Calculated properties

[rev-vdW-DF2] Ge3C in P63mc: energy of formation = 0.59 eV per atom
[optPBE-vdW] Ca2AuMg in P4/mmm, fixed Ca2AuAg cell: density of states within about 0.2 eV of the Fermi level = 0.796 states/eV per atom, mean Fermi velocity = 4.711 10⁵ m/s